Simulation summary

According to r2SCAN, Y8C3O2 (C2/m, No. 12) has a maximum ρλ over the transport axes of 39.8 ×10⁻¹⁶ Ω m².
At the r2SCAN+U level, La2ScVO6 (P21/c, No. 14) shows a DOS effective mass md* of the conduction band of 3.4 m₀, a conduction-band effective DOS at room temperature of 1.6e+20 cm⁻³, an E(next same-spin CB) − E(lowest CB) of 0.91 eV, a mh of 15 m₀, a valence-band density-of-states effective mass of 17 m₀ and a valence-band effective DOS at room temperature of 1.8e+21 cm⁻³.
According to r2SCAN shifted to the HSE06 gap, Cu8SiSe6 (Pmn21) has a static refractive index n(0) of 3.11, an ε_inf of 9.70, an index of refraction at 589 nm of 3.49, an optical anisotropy Δn in the long-wavelength limit of 0.035, a birefringence at a wavelength of 589 nm of 0.115 and a direct absorption edge (α = 1 μm⁻¹) of 1.36 eV.
According to r2SCAN, LaAu5S4 (P-1, No. 2) has an average electron effective mass of 0.42 m₀.
At the r2SCAN shifted to the HSE06 gap level, Cu3AsS3 (C2/c, No. 15) shows a static refractive index n(0) of 3.01, an ε_inf of 9.07, an index of refraction at 589 nm of 3.55, an optical anisotropy Δn in the long-wavelength limit of 0.148, a birefringence at a wavelength of 589 nm of 0.201 and a direct absorption edge (α = 1 μm⁻¹) of 2.20 eV.
According to r2SCAN, Nb2Co3Ir3 (P-6m2, No. 187) has a ΔEf of -0.38 eV/atom.
At the r2SCAN level, YCo2Al9 (P6/mmm, No. 191) shows a volume of 16.7 Å3/atom.
According to HSE06, CaMnCl4 (P2/m, No. 10) has a maximum magnitude of the atomic-sphere moment μ(Mn) of 4.52 μ_B.